Computed values

mono-H-terminated Si(100)-(2×1) (one H bonded to each dimer atom), etch step H2O2(g) → H2O (near the surface, with no covalent bond to it) + O (on a further Si and a further Si), with the surface's Si-Si parted (the first reaction of H2O2 near the Si-Ge back bond of (*Ge)2(*SiH)SiH; Ge in place of two of the site's Si neighbours), 1.18 nm² surface cell by r2SCAN+rVV10 -> O···O separation in the transition state, a bond that is broken 1.74 Å, lower bound on the magnitude of the transition-state imaginary frequency 410 1/cm
Si0.5Ge0.5(100)-(2×1), with one H on each dimer atom, etch step H2O2(g) → H2O (near the surface, with no covalent bond to it) + O (on its neighbour Si and the site's own Ge), with the surface's Si-Ge (the named bond) parted (the first reaction of H2O2 near the Ge-Si dimer bond of (*Ge)2(*SiH)GeH), 1.22 nm² cell by r2SCAN+rVV10 (remark: one random arrangement of the alloy) -> O···O separation in the transition state, a bond that is broken 1.70 Å, lower bound on the magnitude of the transition-state imaginary frequency 385 1/cm